| Formula | Symmetry | Functional | Largest screened d-shell local moment in the paramagnetic phase [μB] | Largest instantaneous d-shell magnetic moment [μB] | Quasiparticle mass enhancement factor m*/mb |
|---|---|---|---|---|---|
| rhombohedral vanadium sesquioxide | - | PBEsol+DMFT | 1.612 | 2.056 | 4.776 |
| Zn2NiSi | P6_3/mmc, no. 194 | PBEsol+DMFT | 0.033 | 0.919 | 1.065 |